DFT results

Compound	Symmetry	Method	Magnetization [T]
ZnNi₂O₄	No. 88	r2SCAN+U	0.34